Simulation summary

At the r2SCAN-D4//ωB97X-D3(BJ) level, the gas-phase dissociative ionization e⁻ + HfF(NMe2) → HfF⁺ + NMe2 + 2 e⁻ (remark: not checked against measurements) shows an E_th (thermochemical, 0 K) of 10.69 eV.
At the B2GP-PLYP-D3(BJ)//ωB97X-D3(BJ) level, the gas-phase dissociation Ru(CO)3(tBu-dad) → Ru(CO)3 + tBu-dad (tBu-dad: 1,4-di-tert-butyl-1,4-diazabutadiene) (remark: not checked against measurements; spin-contaminated) shows a dissociation energy at 0 K of 2.57 eV.
At the r2SCAN+rVV10 level, a free-standing (0001) film of 4 cation layers cut from layered hexagonal (P63/mmc) GaN (indices based on a 3.3 × 3.3 × 4.7 Å unit cell, bare surfaces) (remark: not checked against measurements; the k-mesh can miss a band edge) shows a χ (from bulk CBM, face with higher E_vac) of 3.18 eV and a bulk-based EA of the surface with the lower E_vac of 3.15 eV.
At the DFT (PBEsol) level, Sc-doped wurtzite AlN with Sc on 16.7% of cation sites (film orientation (0001), +3% biaxial strain, Al₄₀Sc₈N₄₈ simulation cell, one quasi-random structure) (remark: not checked against measurements) shows a static dielectric constant perpendicular to c at fixed strain of 9.65 and a static relative permittivity ε_r along c at constant strain of 13.67.
According to ωB97X-D3(BJ), gaseous AlClBr2⁺ (doublet, cation of: dibromochloroaluminium) has a distance between Al and Cl of 2.009 Å, a centre-to-ligand Al–Br distance of 2.265 Å, a Br-Al-Br bond angle of 82 deg and an angle between the Al–Br and Al–Cl bonds of 139 deg.
At the rev-vdW-DF2//r2SCAN+rVV10 level, the etch step (*O)2TiF2 + H2O(g) → (*O)TiF2(OH) + *OH (H2O breaking the Ti-O back bond; once the site has reacted with 1 HF; Ti in place of the reacting Si atom; the site also has a dative bond to *OH) on hydroxylated (101) face of α-cristobalite (SiO₂) bearing 4.9 Q³ silanols per nm² (simulation box with 1.63 nm² in-plane area) (remark: not checked against measurements) shows a pre-reaction adsorption energy (negative = favorable) of -0.62 eV and an E(product) − E(separated reactants) of 0.06 eV.
At the PBEsol (partly with r2SCAN force constants) + T-matrix and Boltzmann transport level, interstitial O in zinc-blende AlAs (space group F-43m) (neutral, 1e20 defects/cm³) (remark: the same calculation in r2SCAN missed its lab check; from a small supercell, whose images affect the defect strongly; rough, as an atom is too loosely held to be harmonic) shows a phonon thermal conductivity k_ph at 300 K for a Casimir length of 20 nm of 6.48 W/m-K, a phonon thermal conductivity k_ph at 300 K for a Casimir length of 100 nm of 13.7 W/m-K and a phonon thermal conductivity k_ph at 300 K for a Casimir length of 1000 nm of 25.8 W/m-K.
At the LAK on r2SCAN geometries level, a Ga atom (bonded to 4 O; 3.65 Å from the defect) at an O vacancy holding one H (charge -1; as H on metal; the missing O was bonded to 1 In and 2 Ga; nearest metals Ga at 1.6 Å, In at 2.1 Å, Ga at 2.5 Å, Zn at 3.4 Å and In at 3.5 Å) in amorphous InGaZnO4 of low density (5.53 g/cm³) (remark: such values missed their lab check; a learned potential made the glass; metals trap two of the electrons, and in HSE06 such forms are almost never as stable as charge +1; includes a lasting rearrangement of the glass) shows a C_Q(⁷¹Ga) of 18.2 MHz.
According to RPBE//rev-vdW-DF2, an adlayer of atomic Si on Si-terminated HfSi(210) (axes b < c < a) (slab area 1.07 × 10⁻¹⁴ cm² per cell) (remark: not checked against measurements) has a mean energy of formation per adsorbate from SiH₄(g) and H₂(g) at 0.9 per nm² of 0.17 eV, a mean energy of formation per adsorbate from SiH₄(g) and H₂(g) at 15.0 per nm² of -0.03 eV, a mean energy of formation per adsorbate from SiH₄(g) and H₂(g) at 16.8 per nm² of 0.10 eV and a mean energy of formation per adsorbate from SiH₄(g) and H₂(g) at 18.7 per nm² of 0.20 eV.
According to HSE06 hybrid DFT, the Hᵢ defect in bixbyite Y₂O₃ (lowest-energy configuration for each charge state) (remark: not checked against measurements) has a lowest eigenvalue of the elastic dipole tensor in charge state -1, with the Fermi level at the VBM (positive for lattice expansion) of 2.1 eV, an elastic dipole tensor, middle principal component, q = -1, E_F at VBM, positive if the defect expands the lattice of 3.9 eV and a largest elastic dipole eigenvalue at charge -1, Fermi energy at the valence-band maximum (positive if the lattice expands) of 3.9 eV.
According to transition-state theory on optB88-vdW//r2SCAN+rVV10, the reaction [C2H5S]* + MoO2Cl2 → Cl* + [C2H5S]MoO2Cl at a full inhibitor layer of ethanethiol (bound by EtSH + OH* → C2H5S* + H2O; 4.5 per nm²), less one molecule per cell, on amorphous Al₂O₃ surface with an OH density of 7.2 nm⁻² (in-plane cell area 1.11 nm², pressure of the gas 10 Pa) (remark: not checked against measurements; one patch of a glass that a learned potential made; the slab has a lower form; with estimated vibrations) has a log10 of the site-normalized net reaction rate in s⁻¹ at 250 °C, with competing channels neglected of 3.2, a log10 of the site-normalized net reaction rate in s⁻¹ at 400 °C, with competing channels neglected of 2.1 and a log10 of the site-normalized net reaction rate in s⁻¹ at 550 °C, with competing channels neglected of 1.4.
According to r2SCAN+rVV10, Cl-covered Ni(111) at a coverage of 14.4 Cl atoms/nm², starting from the clean surface (periodic surface cell, 0.62 nm² in area) (remark: a rebuilt layer, which a real surface needn't reach; from a provisional projection; its electronic state is in doubt) has an initial (pre-modification) average ICOHP of the surviving Ni–Ni back bonds of a lifted surface Ni that gains 5 Cl from the added atoms of -1.15 eV and a modified-surface mean ICOHP for the intact backbonds to Ni at a lifted surface Ni atom that binds 5 of the introduced Cl atoms of -0.19 eV.